Calculated properties

1. gaseous SbF2, name: antimony difluoride: ωB97X-D3(BJ) center-to-ligand Sb-F separation 1.906 Å, ∠F–Sb–F 95 °